Simulation summary

amorphous HfO2 with 6.7 OH per nm², reaction O-H* + GeCl4 → O-GeCl3* + HCl, 1.19 nm² cell by optB88-vdW//r2SCAN+rVV10 (remark: not checked against measurements; one patch of a glass that a learned potential made) → reaction energy (from the separated reactants to the adsorbed products) -0.81 eV, reaction energy (from the separated reactants to the separated products) -0.42 eV, desorption energy of the gaseous product 0.38 eV